| Crystal | Space group | Case | Theory | Remark | Result |
|---|---|---|---|---|---|
| H–Cr pair (neutral atoms, isolated) | - | lowest electronic state found, relative to the separate atoms | scalar-relativistic ωB97M-V | not checked against measurements | pair interaction energy at an interatomic distance of 1.2 Å -0.279 eV; pair interaction energy at an interatomic distance of 1.3 Å -1.278 eV |
| BaNb4O6 | P4/mmm, #123 | r2SCAN structure | HSE06 + Boltzmann transport with a constant relaxation time | the same calculation in r2SCAN missed its lab check on Hall coefficients for a constant mean free path | ordinary R_H at 295 K (H ∥ a, low-field limit, negative if electron-like) -5.53 ×10⁻¹⁰ m³/C; low-field ordinary R_H (295 K, H ∥ c) 2.27 ×10⁻¹⁰ m³/C; orientationally averaged weak-field ordinary Hall coefficient at 295 K -2.93 ×10⁻¹⁰ m³/C |
| NH2NH adsorbed on Mo(110) precovered with 6.2 O per nm² | - | 1.12 nm² cell | rev-vdW-DF2 | this method missed its lab check on clean surfaces | energy of formation from NH3(g) and H2(g) -0.49 eV; adsorption energy relative to that on the clean surface (positive = destabilized) -0.11 eV |
| amorphous SiO2 surface bearing 4.1 OH per square nanometer | - | etch step (*O)2SiF2 + COF2(g) → (*O)SiF3 + *OCOF (COF2 breaking the Si-O back bond; once the site has reacted with 1 HF), at the Si that starts bonded to F at 1.57, F at 1.58, O at 1.59 and O at 1.61 Å, whose 1.61 Å bond breaks, 1.45 nm² cell | r²SCAN+rVV10 | this method missed its lab check on barriers; one patch of a glass that a learned potential made; one site of one small amorphous model; the surface is metastable, as it has a lower form | activation barrier relative to the adsorbed reactants 1.80 eV; barrier height relative to the separated reactants 1.23 eV; reverse barrier 1.83 eV |
| gaseous MoH | - | name: molybdenum monohydride | ωB97X-D3(BJ) | - | zero-point energy 0.109 eV; harmonic frequency ω_e 1765 cm^-1 |
| P42/nmc tetragonal ZrO2:(Ta,N), Ta on 12.5% of cation sites, N on 6.25% of anion sites | - | stress-free, one quasi-random Zr28Ta4O60N4 cell | r²SCAN+rVV10 | - | effective coordination number of Ta 4.9; mean bond length around Ta 1.970 Å; effective coordination number of Zr 6.5; mean bond length around Zr 2.147 Å; effective coordination number of O 3.1; mean bond length around O 2.126 Å |
| 4H-carborundum | - | complex of a substitutional P impurity at the C site and a H interstitial, 4H polytype, charge +1, spin 1/2, on the hexagonal site of C, about Cs symmetry, nucleus: Si with 3 C at 1.85 to 1.86 Å and 1 P at 2.18 Å, 3.88 Å from the atom with the most spin | HSE06 | this charge is never the stable one; the isotropic part lacks core polarization | ²⁹Si principal hyperfine coupling constant (smallest in magnitude) -57.8 MHz; intermediate-magnitude principal value of the ²⁹Si hyperfine tensor -58.3 MHz; ²⁹Si HF tensor principal value A_ii (largest in magnitude) -110 MHz |
| CH2C(ads) → CHC(ads) + H(ads) on the Rh(111) surface | - | - | rev-vdW-DF2 | - | C-H bond length in the transition state (breaking bond) 1.48 Å; modulus of the imaginary harmonic frequency of the transition structure on a rigid slab 828 cm^-1; Bader charge on the adsorbate in the transition state (net) -0.44 e; ZPVE correction to the forward barrier height -0.19 eV |
| interstitial H in a non-crystalline In-Ga-Zn mixed oxide (In:Ga:Zn = 10:1:1 by moles of metal) | - | 177-atom sample no. 5, Fermi level at the conduction band minimum, against ½H2 | HISS | a learned potential made the glass; the activation energy is too high, to judge by measurements | formation plus migration energy for long-range diffusion, from the lowest-energy site, charge state +1 0.21 eV |
| Si-doped polar orthorhombic Hf0.5Zr0.5O2 (Pca2₁) with Si on 6.25% of cation sites | - | stress-free, one quasi-random Hf15Zr15Si2O64 cell, uniform polarization reversal with oxygen crossing the cation planes, through Pbcm | LDA | not checked against measurements | transition-state energy for polarization switching, relative to the initial polar state 178.7 meV per formula unit; end-point energy difference of the switching path (final minus initial) at fixed dopant arrangement -3.8 meV per formula unit; spontaneous polarization P_s (half the switched charge along c) 79.2 μC cm⁻² |
| gaseous NbH2 | - | name: niobium dihydride | binary-encounter-Bethe (BEB) theory on Hartree-Fock orbitals with an ωB97M-V threshold | not checked against measurements; its ionization threshold is unsure; Hartree-Fock's electronic state may differ from DFT's | total electron-impact ionization cross section at 50 eV 6.98 Å²; total electron-impact ionization cross section at 70 eV 6.93 Å²; total electron-impact ionization cross section at 100 eV 6.46 Å²; total electron-impact ionization cross section at 200 eV 4.88 Å²; total electron-impact ionization cross section at 500 eV 2.78 Å²; total electron-impact ionization cross section at 1000 eV 1.66 Å² |
| Y-substituted wurtzite Al0.75Sc0.25N (8.33% cation-site substitution) | - | (0001) film at +2% biaxial strain, one quasi-random Al32Sc12Y4N48 cell, lowest unconstrained path found for polarization reversal in 48 formula units | HSE06 on r²SCAN+rVV10 geometries | - | computed energy band gap (at the transition state) 3.69 eV |
| F⁻ + SiF2⁺ ion-pair channel of gas-phase SiF3 under electron impact | - | - | CCSD(T)//ωB97X-D3(BJ) | not checked against measurements | reaction threshold energy from thermochemistry at 0 K 11.92 eV |
| gaseous TiCl4(PH3)⁻ | - | doublet, anion of: tetrachloro(phosphine)titanium | ωB97X-D3(BJ) | - | shortest Ti–Cl bond length (central atom to ligand) 2.310 Å; maximum centre-to-ligand Ti–Cl distance 2.321 Å; Ti-P internuclear distance 2.630 Å; smallest Cl–Ti–Cl valence angle 97 degrees; widest Cl–Ti–Cl angle 121 degrees; minimum Cl-Ti-P angle 78 degrees |
| reaction Zn(Me-amd)* → Zn* + Me-amd* on Ru(0001) | - | Me-amd: N,N'-dimethylacetamidinate | rev-vdW-DF2 | this method missed its lab check | activation energy (E_a) relative to the adsorbed reactant state 0.01 eV |
| amorphous indium gallium zinc oxide with an atomic ratio of In:Ga:Zn = 1:2:1 | - | O atom (bonded to 3 Ga; 3.96 Å from the defect) at interstitial H (charge -1; as H on metal; nearest metals In at 1.8 Å, In at 2.6 Å, In at 3.2 Å, In at 3.4 Å and Ga at 3.4 Å) | r²SCAN | not checked against measurements; a learned potential made the glass; usually not the lowest form at this charge; without the cell's charged background, about 0.2 eV higher per unit of positive charge; with the core hole its sign may differ | initial-state contribution to the O 1s binding energy shift from the average over O atoms in the defect-free film 0.12 eV; defect-induced initial-state shift in the O 1s binding energy of the same atom -0.24 eV |